With DD-RSH-CAM, we obtain for aluminium vanadate in P2/c a computed maximum gap around the Fermi energy of 3.847 eV and a computed energy separation between the highest filled and lowest empty states of 3.847 eV.
With DFT (r2SCAN), we obtain for a neutral yttrium vacancy in OSY in Cmce (periodic cell with 36 atoms) a computed maximum gap around the Fermi energy of 1.631 eV and a computed energy separation between the highest filled and lowest empty states of 0.000 eV.
With DD-PBE0+SOC, we obtain for F substituting for N in pyrite-type GeN2 in Pa-3 (3.12% F) a computed maximum gap around the Fermi energy of 3.381 eV and a computed energy separation between the highest filled and lowest empty states of 3.381 eV.
With hybrid DFT (HSE06), we obtain for a neutral gallium vacancy (site 2 of 2) in Ga₂InN₆Sc₃ in Amm2 (periodic cell with 24 atoms) a computed maximum gap around the Fermi energy of 1.885 eV and a computed energy separation between the highest filled and lowest empty states of 0.000 eV.
With hybrid DFT (HSE06), we obtain for a neutral antimony vacancy in Ca₄SSb₂ in I4̄2d (periodic cell with 28 atoms) a computed maximum gap around the Fermi energy of 1.010 eV and a computed energy separation between the highest filled and lowest empty states of 0.000 eV.
With mBEEF, we obtain for a neutral Ga-on-As antisite in Ga3AlP2As2 in Cmm2 (32-atom cell) (remark: doubtful: the moment doesn't fit the electron count, so bands are partly filled on this k-mesh) a computed maximum gap around the Fermi energy of 0.677 eV and a computed energy separation between the highest filled and lowest empty states of 0.000 eV.
Calculations on Ge₂SSe₇Sn₂ in P3m1 with HSE03 yield a computed maximum gap around the Fermi energy of 0.383 eV and a computed energy separation between the highest filled and lowest empty states of 0.383 eV.
Calculations on a neutral indium-on-scandium antisite defect (site 4 of 4) in AlIn₂N₇Sc₄ in Imm2 (periodic cell with 28 atoms) with r2SCAN+D3(BJ)-ATM+SOC yield a computed maximum gap around the Fermi energy of 1.866 eV and a computed energy separation between the highest filled and lowest empty states of 1.866 eV.